{"compound": "BeTlBr3(001) slab", "space_group": "C2/m, monoclinic", "system": "5.4 Å film", "method": "GW (G0W0 from r2SCAN)", "calculated band gap [eV]": 6.8}
{"compound": "AuBiO2(110) slab", "space_group": "P21/m, monoclinic", "system": "9.2 Å film", "method": "OFR2", "calculated band gap [eV]": 1.5}
{"compound": "Ir3RhAl4(100) slab", "space_group": "I4/mmm, tetragonal", "system": "10.6 Å film", "method": "HSE", "calculated band gap [eV]": 0.0}
{"compound": "Pt3Ni", "space_group": "R-3m", "system": "(11-20) surface, 8.2 Å film", "method": "HSE03", "calculated band gap [eV]": 0.0}